Simulation summary

| formula | case | theory | remark | F 1s BE (vs. E_vac of the adsorbate-free surface, one-point calibration to experiment) [eV] |
|---|---|---|---|---|
| hydroxylated wurtzite ZnO(0001), with 5.6 bridging OH per nm² | F atom (bonded to Cl; accepting an H bond from O) of intact adsorbed ClF3, coverage 0.92 per nm² | r²SCAN ΔSCF on r²SCAN+rVV10 geometries | its lab check passed, but had no case like this; the slab has an unscreened polarization field; partly dissociated, with a bond stretched by over 18%; the slab's own field lowers the top's lines by roughly 0.2 eV against the substrate's; at best metastable, as a reacted form is lower; a bond of the surface opens; less sure, as electrons probably drifted into a level that the hole pulls down | 686.54 |
| amorphous HfO2 with 6.7 OH per nm² | F atom (bonded to C, and to Hf of the surface) of intact adsorbed CF2, coverage 0.84 per nm² | PBEsol ΔSCF on r²SCAN+rVV10 geometries | its lab check passed, but had no case like this; one small patch, and a learned potential made the glass; partly dissociated, with a bond stretched by over 18%; at best metastable, as a reacted form is lower; a bond of the surface opens | 689.75 |